Simulation summary

Q: What does r2SCAN+rVV10 give for V₂Mo₂O₁₁ (vanadium molybdenum oxide) (space group P1)?
A: The density is 4.08 g/cm³ and the cohesive energy is 5.81 eV/atom.

Task: estimate the r2SCAN+rVV10 result for In₇As₅Te₃ (space group P3m1).
Answer: density 5.66 g/cm³, energy above competing phases 23 meV/atom and cohesive energy 3.11 eV/atom

Q: What does DFT (PBEsol) give for trisodium antimonate (space group P2/c)?
A: The density is 4.30 g/cm³ and the energy above competing phases is -87 meV/atom.

Task: estimate the DFT (r2SCAN) result for Zn₂SiS₄ (space group I4̄).
Answer: density 3.40 g/cm³, energy above competing phases 25 meV/atom and cohesive energy 3.64 eV/atom